Calculated properties

Sr3AgSn3 in C2/m, (20-1) surface
functional: PBEsol
specific surface energy: 0.49 J m⁻²

monoclinic Ga2S3, (0 1 0) facet
functional: r2SCAN
specific surface energy: 0.44 J m⁻²

tetragonal B2Mn2Sc in I4/mmm, (1 0 3) facet
functional: r2SCAN
specific surface energy: 2.28 J m⁻²

Cs2AgSbCl6 double perovskite in Fm-3m, (210) surface
functional: r2SCAN+rVV10
remark: perhaps lowered by a distortion
specific surface energy: 0.32 J m⁻²